First-principles data

| crystal | symmetry | system | theory | remark | result | measured |
|---|---|---|---|---|---|---|
| V2Re2Se5Te3 | P3m1 | - | TM | doubtful | largest spin moment on one atom 0.825 μB | - |
| Mn4C3O | Cmmm | - | HSEsol | - | largest spin moment on one atom 3.470 μB | - |
| Li2USe3 | C2/m | - | r2SCAN meta-GGA | - | largest spin moment on one atom 2.127 μB | - |
| Cr2AgS4 | Fd-3m | parallel spin alignment | DFT (PBEsol) | - | largest spin moment on one atom 2.664 μB; density of states within about 0.4 eV of the Fermi level 0.448 states/eV per atom; spin polarisation near the Fermi level 79.54 % | - |
| Nd2CoO4 | I4/mmm | - | DFT (PBEsol) | - | largest spin moment on one atom 2.728 μB | - |
| MnNiV2O7 | C2 | under uniaxial strain of -4.5% in the [001] direction, other dimensions fixed | DFT (PBEsol) | not the ground state | largest spin moment on one atom 3.729 μB; energy relative to the unstrained cell 15.48 meV/atom; uniaxial stress, positive in tension -9.503 GPa | - |
| CeBr3 | Cmcm | - | PBEsol+SOC | - | largest spin moment on one atom 0.917 μB; largest orbital moment on one atom, in size 1.090 μB | - |
| C10H12Br2CuN4O2 | P-1 | - | DFT-LDA | - | largest spin moment on one atom 0.443 μB | - |
| BaCrF6 | R-3m | AFM, alternating (10-11) planes | HSE06 hybrid DFT | - | largest spin moment on one atom 1.942 μB | - |
| NaCrSe2 | P-3m1 | under an applied pressure of 1.5 GPa | optPBE-vdW | - | largest spin moment on one atom 2.980 μB; magnetocrystalline anisotropy (positive for an easy axis) 0.006 meV/atom; magnetocrystalline anisotropy per volume (positive for an easy axis) 0.050 MJ/m³; orbital moment of the most magnetic element 0.004 μB | NaCrSe2 (R-3m) at ambient pressure: ordered moment 2.36 μB (for Cr, powder neutron diffraction) |
| Sc2MnMoO6 | R3 | - | optB88-vdW+U | - | largest spin moment on one atom 4.500 μB | - |
| UWB4 | Cmmm | - | HSE06 hybrid DFT | doubtful | largest spin moment on one atom 1.647 μB | - |
| Ba2IrNiO6 | Fm-3m | - | vdW-DF | - | largest spin moment on one atom 1.662 μB | - |
| CsGdTe2 | P63/mmc | - | DSH | - | largest spin moment on one atom 6.975 μB | - |
| Cd2CuC10N4O8H14Cl4 | P-1 | - | r2SCAN+rVV10 | - | largest spin moment on one atom 0.691 μB | - |
| EuC2 | C2/c | - | HSE12s | - | largest spin moment on one atom 6.916 μB | - |
| BaCdMnO4 | Fmm2 | - | r2SCAN meta-GGA | - | largest spin moment on one atom 2.756 μB | - |
| Ca2Co2CuO5 | Amm2 | (001) biaxial strain, ε∥ = +2%, ε⊥ = 0 | DFT (PBEsol) | - | largest spin moment on one atom 1.687 μB; energy relative to the unstrained cell 5.865 meV/atom; mean in-plane stress, positive in tension 4.136 GPa | - |
| CsGdS2 | P63/mmc | - | DFT-LDA | - | largest spin moment on one atom 6.914 μB | - |
| beta-O | - | +1% equibiaxial strain in (0001) | r2SCAN+D3(BJ)+SOC | - | largest spin moment on one atom 0.832 μB; largest orbital moment on one atom, in size 0.000 μB | - |
| Cu2CoGeTe4 | I-42m | - | HSE06 hybrid DFT | not the ground state | largest spin moment on one atom 2.455 μB | - |
| BaRhBiO6 | P-31c | - | MS0 | - | largest spin moment on one atom 1.027 μB | - |
| UNCl | P4/nmm | +3% uniaxial deformation along [001] | r2SCAN meta-GGA | - | largest spin moment on one atom 1.979 μB | - |
| Ca3CrN3 | Cmcm | - | HSE06 hybrid DFT | - | largest spin moment on one atom 0.933 μB | - |